Calculated properties

We ran RPBE//r²SCAN+rVV10 on the etch step (*NH)Si(CH3)3 + H2O(g) → *NH2 + Si(CH3)3(OH)(g) (H2O breaking the last Si-N back bond) on hydroxylated (101) face of α-cristobalite (SiO2) bearing 4.9 Q³ silanols per nm² (1.63 nm² cell) (remark: not checked against measurements) and found that its pre-reaction adsorption energy (negative = favorable) is -0.22 eV, its ΔE_rxn with reactants and products at infinite separation is -0.39 eV, its ΔEr for the most favorable site identified (isolated reactants → isolated products) is -0.49 eV and its final-state energy relative to the separated reactants (products still adsorbed) is -0.35 eV.
When the reaction In(CH3)3(g) → In(CH3)2* + CH3* (dissociative adsorption; In(CH3)2 goes to the Si rest atom and CH3 to the Si adatom) at an adatom and the nearest rest atom (bare Si and bare Si) on adatom-reconstructed clean Si(111)-2×2 (1.54 nm² cell) is calculated with RPBE//r²SCAN+rVV10 (remark: not checked against measurements), the adsorption energy prior to reaction, negative for binding is -0.20 eV and the energy of the product relative to the separated reactants is -1.88 eV.